r2SCAN+rVV10 gives an inhibitor layer of p-toluidine (bound by toluidine → C7H8N* + ½ H2) on bare Cu(111) (1.48 nm² cell) (remark: this method missed its lab check on layers' densities and losses) an incremental reaction energy per molecule from 4 to 4.7 molecules per nm² of 0.11 eV.
r2SCAN+rVV10 on rev-vdW-DF2 geometries gives an ordered monolayer of the carboxylic acid C7H6O2 (R-COOH → RCOO* + H*, R = phenyl, H* on a surface anion) on bare monoclinic WO3(001) substrate (remark: not checked against measurements; a small difference, which magnifies errors; at one density or more, protons moved, so the layer isn't quite the equation's product) a differential reaction energy per molecule from 1.84 to 3.69 molecules/nm² (negative = favorable) of -1.8 eV.
r2SCAN+rVV10 predicts that an inhibitor layer of butanal (bound by butanal + H* → C4H9O*) on silicon (100) surface, 2×1 dimer reconstruction, with one hydrogen atom on each dimer atom (1.18 nm² cell) (remark: this method missed its lab check on layers' densities and losses; this layer may not form) has an incremental reaction energy per molecule from 0 to 0.8 molecules per nm² of -1.90 eV, an incremental reaction energy per molecule from 0.8 to 1.7 molecules per nm² of -1.92 eV, an incremental reaction energy per molecule from 1.7 to 2.5 molecules per nm² of -1.95 eV, an incremental reaction energy per molecule from 2.5 to 3.4 molecules per nm² of -2.09 eV, an incremental reaction energy per molecule from 3.4 to 4.2 molecules per nm² of -1.88 eV and an incremental reaction energy per molecule from 4.2 to 5.1 molecules per nm² of -2.10 eV.
rev-vdW-DF2//r2SCAN+rVV10 predicts that an inhibitor layer of acetic acid (bound by AcOH + OH* → C2H3O2* + H2O) on wurtzite CoO(0001) with 5.7 bridging OH per nm² (a model of cobalt's native oxide) (1.40 nm² cell) (remark: r2SCAN+rVV10 missed its lab check on layers' densities and losses; this method nearly closes the oxide's gap) has an incremental reaction energy per molecule from 4.3 to 5 molecules per nm² of -0.99 eV and an incremental reaction energy per molecule from 5 to 5.7 molecules per nm² of -0.87 eV.
BEEF-vdW on rev-vdW-DF2 geometries predicts that an ordered monolayer of the phosphonic acid C4H11O3P (R-PO(OH)2 → RPO3* + H2, R = butyl) on clean Mo(110) single-crystal surface (remark: not checked against measurements; a small difference, which magnifies errors) has a differential reaction energy per molecule from 3.58 to 4.09 molecules/nm² (negative = favorable) of -2.1 eV and a differential reaction energy per molecule from 4.09 to 4.77 molecules/nm² (negative = favorable) of -1.9 eV.
BEEF-vdW on rev-vdW-DF2 geometries predicts that an ordered monolayer of the alcohol C18H38O (R-OH → RO* + H*, R = octadecyl, H* on a surface anion) on bare monoclinic HfO2(-111) (remark: not checked against measurements; a small difference, which magnifies errors; at one density or more, protons moved, so the layer isn't quite the equation's product) has a differential reaction energy per molecule from 2.29 to 4.58 molecules/nm² (negative = favorable) of -1.3 eV.
optB88-vdW//r2SCAN+rVV10 predicts that an inhibitor layer of CF3COOH (bound by CF3COOH + NH2* → C2O2F3* + NH3) on amorphous Si3N4 surface with 4.3 NH2 nm⁻² and 4.3 NH nm⁻² (1.16 nm² cell) (remark: r2SCAN+rVV10 missed its lab check on layers' densities and losses; one patch of a glass that a learned potential made; the slab has a lower form) has an incremental reaction energy per molecule from 0 to 0.9 molecules per nm² of -1.02 eV, an incremental reaction energy per molecule from 0.9 to 1.7 molecules per nm² of -0.74 eV, an incremental reaction energy per molecule from 1.7 to 2.6 molecules per nm² of -0.64 eV, an incremental reaction energy per molecule from 2.6 to 3.4 molecules per nm² of -0.42 eV and an incremental reaction energy per molecule from 3.4 to 4.3 molecules per nm² of -0.27 eV.
optB88-vdW//r2SCAN+rVV10 predicts that an inhibitor layer of (dimethylamino)trimethylsilane (bound by SiMe3(NMe2) → SiC3H9* + C2H6N*) on O-precovered Ru(0001) (θ = 0.25 ML, hcp hollows, 2×2 structure) (1.76 nm² cell) (remark: r2SCAN+rVV10 missed its lab check on layers' densities and losses) has an incremental reaction energy per molecule from 0 to 0.6 molecules per nm² of -2.05 eV, an incremental reaction energy per molecule from 0.6 to 1.1 molecules per nm² of -1.98 eV and an incremental reaction energy per molecule from 1.1 to 1.7 molecules per nm² of -1.07 eV.
optB88-vdW//r2SCAN+rVV10 predicts that an inhibitor layer of CF3C2H4SH (bound by CF3C2H4SH → C3H4SF3* + ½ H2) on clean (110) facet of W (1.48 nm² cell) (remark: r2SCAN+rVV10 missed its lab check on layers' densities and losses; its electronic state is in doubt) has an incremental reaction energy per molecule from 0 to 0.7 molecules per nm² of -2.40 eV, an incremental reaction energy per molecule from 0.7 to 1.3 molecules per nm² of -2.45 eV, an incremental reaction energy per molecule from 1.3 to 2 molecules per nm² of -2.62 eV, an incremental reaction energy per molecule from 2 to 2.7 molecules per nm² of -2.62 eV, an incremental reaction energy per molecule from 2.7 to 3.4 molecules per nm² of -2.65 eV and an incremental reaction energy per molecule from 3.4 to 4 molecules per nm² of -2.65 eV.
r2SCAN+rVV10 on rev-vdW-DF2 geometries gives an ordered monolayer of the phosphonic acid C18H39O3P (R-PO(OH)2 → RPO3H* + H*, R = octadecyl, H* on a surface anion) on bare wurtzite ZnO(10-10) (remark: not checked against measurements; a small difference, which magnifies errors; at one density or more, protons moved, so the layer isn't quite the equation's product) a differential reaction energy per molecule from 2.39 to 2.98 molecules/nm² (negative = favorable) of -5.0 eV.
BEEF-vdW on rev-vdW-DF2 geometries gives an ordered monolayer of the thiol C6HF5S (R-SH → RS* + H*, R = pentafluorophenyl, H* on a surface anion) on bare Cu2O(111) surface (remark: not checked against measurements; a non-stoichiometric surface may be more stable; a small difference, which magnifies errors; at one density or more, the molecules pull a cation off the surface, and may etch it; at one density or more, includes a rearrangement of the surface) a differential reaction energy per molecule from 2.15 to 3.23 molecules/nm² (negative = favorable) of -1.9 eV.
rev-vdW-DF2 predicts that an ordered monolayer of the amine C4H11N (R-NH2 → RNH2*, R = butyl) on adsorbate-free α-Al2O3(0001) (remark: not checked against measurements; a small difference, which magnifies errors) has a differential reaction energy per molecule from 2.56 to 3.41 molecules/nm² (negative = favorable) of -1.5 eV and a differential reaction energy per molecule from 3.41 to 5.11 molecules/nm² (negative = favorable) of -1.1 eV.
HSE06-D3(BJ)//r2SCAN+rVV10 gives an inhibitor layer of 3-hexyne (bound by hexyne + H* → C6H11*) on amorphous MoO3 with 4.1 OH per nm² (a model of molybdenum's native oxide) (1.46 nm² cell) (remark: r2SCAN+rVV10 missed its lab check on layers' densities and losses; one patch of a glass that a learned potential made) an incremental reaction energy per molecule from 0 to 0.7 molecules per nm² of -1.84 eV, an incremental reaction energy per molecule from 0.7 to 1.4 molecules per nm² of -1.74 eV, an incremental reaction energy per molecule from 1.4 to 2 molecules per nm² of -1.78 eV, an incremental reaction energy per molecule from 2 to 2.7 molecules per nm² of -1.56 eV and an incremental reaction energy per molecule from 2.7 to 3.4 molecules per nm² of -0.47 eV.
rev-vdW-DF2//r2SCAN+rVV10 gives an inhibitor layer of aniline (bound by aniline + OH* → C6H6N* + H2O) on OH-terminated disordered RuO2 layer on Ru(0001) at 3.8 OH/nm², modelling native ruthenium oxide (1.57 nm² cell) (remark: r2SCAN+rVV10 missed its lab check on layers' densities and losses; its electronic state is in doubt; one patch of a glass that a learned potential made; sensitive to the site) an incremental reaction energy per molecule from 0 to 0.6 molecules per nm² of -0.76 eV, an incremental reaction energy per molecule from 0.6 to 1.3 molecules per nm² of -0.78 eV, an incremental reaction energy per molecule from 1.3 to 1.9 molecules per nm² of -0.72 eV, an incremental reaction energy per molecule from 1.9 to 2.5 molecules per nm² of -0.41 eV, an incremental reaction energy per molecule from 2.5 to 3.2 molecules per nm² of -0.62 eV and an incremental reaction energy per molecule from 3.2 to 3.8 molecules per nm² of -0.36 eV.
optB88-vdW//r2SCAN+rVV10 gives an inhibitor layer of aniline (bound by aniline → C6H6N* + H*) on bare NiSi(010), in the setting Pnma, whose b is the shortest axis (1.13 nm² cell) (remark: r2SCAN+rVV10 missed its lab check on layers' densities and losses; the slab has a lower form) an incremental reaction energy per molecule from 0 to 0.9 molecules per nm² of -1.83 eV, an incremental reaction energy per molecule from 0.9 to 1.8 molecules per nm² of -1.64 eV, an incremental reaction energy per molecule from 1.8 to 2.7 molecules per nm² of -1.18 eV and an incremental reaction energy per molecule from 2.7 to 3.5 molecules per nm² of -0.88 eV.
rev-vdW-DF2//r2SCAN+rVV10 predicts that an inhibitor layer of pivalic acid (bound by tBuCOOH → C5H9O2* + ½ H2) on bare TiN(100) (1.78 nm² cell) (remark: r2SCAN+rVV10 missed its lab check on layers' densities and losses; its electronic state is in doubt) has an incremental reaction energy per molecule from 0 to 0.6 molecules per nm² of -2.32 eV, an incremental reaction energy per molecule from 0.6 to 1.1 molecules per nm² of -2.37 eV, an incremental reaction energy per molecule from 1.1 to 1.7 molecules per nm² of -2.42 eV, an incremental reaction energy per molecule from 1.7 to 2.2 molecules per nm² of -2.47 eV, an incremental reaction energy per molecule from 2.2 to 2.8 molecules per nm² of -2.52 eV and an incremental reaction energy per molecule from 2.8 to 3.4 molecules per nm² of -1.86 eV.
optB88-vdW on rev-vdW-DF2 geometries predicts that an ordered monolayer of the phosphonic acid C6H7O3P (R-PO(OH)2 → RPO3H* + H*, R = phenyl, H* on a surface anion) on bare monoclinic ZrO2(-111) substrate (remark: not checked against measurements; a small difference, which magnifies errors; at one density or more, protons moved, so the layer isn't quite the equation's product) has a differential reaction energy per molecule from 2.25 to 4.51 molecules/nm² (negative = favorable) of -2.4 eV.
r2SCAN+rVV10 on rev-vdW-DF2 geometries gives an ordered monolayer of the alcohol C8H18O (R-OH → RO* + H*, R = octyl, H* on a surface anion) on adsorbate-free anatase TiO2(101) (remark: not checked against measurements; a small difference, which magnifies errors; at one density or more, protons moved, so the layer isn't quite the equation's product) a differential reaction energy per molecule from 2.58 to 3.45 molecules/nm² (negative = favorable) of -1.4 eV and a differential reaction energy per molecule from 3.45 to 5.17 molecules/nm² (negative = favorable) of -1.8 eV.
ωB97M-V//r2SCAN+rVV10 gives an inhibitor layer of aniline (bound by aniline → C6H6N* + H*, opening a bond of the surface) on dehydrated amorphous SiO2 with 1.4 free OH groups per nm² and strained, exposed Si atoms (1.45 nm² cell) (remark: r2SCAN+rVV10 missed its lab check on layers' densities and losses; one patch of a glass that a learned potential made; sensitive to the site; the slab has a lower form) an incremental reaction energy per molecule from 0 to 0.7 molecules per nm² of -2.67 eV.